First-principles data

Calculations on NaIrF₆ (space group R3̄m) with LDA yield a density of states within about 0.2 eV of the Fermi level of 0.793 states/eV per atom, a spin polarisation near the Fermi level of -99.81 % and a largest spin moment on one atom of 0.848 μB. Calculations on FeCo₂Ga₃ (space group P4/mmm) (under biaxial strain of +3% in the (001) plane) with PBEsol yield a net magnetic moment of 0.02 μB/atom. Calculations on Y₃Tl (space group Pm3̄m) with PBEsol yield a lowest optical phonon at the zone centre (negative if imaginary) of 86.23 cm⁻¹. Calculations on GaAl₅SbAs₅ (space group Pmm2) (applied [100]–[010] shear of +1.5%) with PBEsol+D3(BJ) yield a mean electron effective mass of 0.19 m_e. With LDA, we obtain for PdAg (space group Pmmn) a mean Fermi velocity of 3.975 10⁵ m/s. Calculations on ordered MgSi₀.₅Ge₀.₅PAs (space group C2) (C2 ordered phase, 50% dissimilar pairs) with r2SCAN yield a formation energy of -0.42 eV/atom. With r2SCAN, we obtain for Ag₂CdSiSe₂Te₂ (space group Cm) a formation energy of -0.32 eV/atom. With r2SCAN, we obtain for VTaFe₄ (space group F4̄3m) (remark: doubtful: two programs disagree under PBEsol) a net magnetic moment of 1.61 μB/atom. Calculations on In₂Al₄As₅Bi (space group P3m1) with PBEsol yield a lowest optical phonon at the zone centre (negative if imaginary) of 27.28 cm⁻¹. With PBEsol, we obtain for UNi₅Al₂ (space group I4/mmm) a volume of 12.7 Å³/atom. Calculations on NbV₂Si (space group Ama2) with r2SCAN yield a longest distance from V to its first shell of neighbours of 3.002 Å. With MACE-MPA-0 (machine-learned potential), we obtain for ordered CsGa₀.₅In₀.₅I₃ (space group P4/mmm) a bulk modulus of 14 GPa. Calculations on Cs₂SiH₆ (space group Fm3̄m) with PBEsol yield a bulk modulus of 20 GPa. Calculations on Ag₂ZnCl₄ (space group Aem2) with HSE06 yield a theoretical band gap of 3.16 eV. With HSE06, we obtain for URhSi₅ (space group P4/mmm) a density of states within about 0.2 eV of the Fermi level of 0.409 states/eV per atom. With PBEsol, we obtain for Ag2SiSe2S (space group Cmc21) a theoretical smallest direct gap of 1.107 eV. With vdW-DF-cx, we obtain for RuMo₄Ni (space group P3m1) (pressure: 7.5 GPa) a density of states within about 0.2 eV of the Fermi level of 0.951 states/eV per atom. With LAK, we obtain for CsLiO2 (space group C2/c) a hole mass (harmonic mean over directions) of 2.456 m_e. With rev-vdW-DF2, we obtain for C4Cl3CoO4Ge (space group R3) (at 0.5 GPa) a theoretical band gap of 2.92 eV. Calculations on C₄H₈N₁₀O₈ (space group P1̄) (under biaxial strain of +0.8% in the (010) plane) with r2SCAN+D3(BJ) (remark: doubtful) yield a hole mass (harmonic mean over directions) of 7.702 m_e. With r2SCAN, we obtain for NaKMg₂BiSb (space group Aem2) a hole mass (harmonic mean over directions) of 0.279 m_e. With HSE06, we obtain for La₂InTe (space group Pmmm) a density of states within about 0.2 eV of the Fermi level of 0.468 states/eV per atom and a mean Fermi velocity of 5.019 10⁵ m/s. With PET-OMAD-S (machine-learned potential), we obtain for Al₃Mo₂Cu (space group P4/mmm) (under biaxial strain of -2% in the (001) plane) an energy relative to the unstrained cell of 7.989 meV/atom and a mean in-plane stress, positive in tension of -4.182 GPa. With HSE06, we obtain for Co₂HfGe₂ (space group I4/mmm) (remark: doubtful: it includes the strain energy of another functional's geometry) a formation energy of -0.26 eV/atom.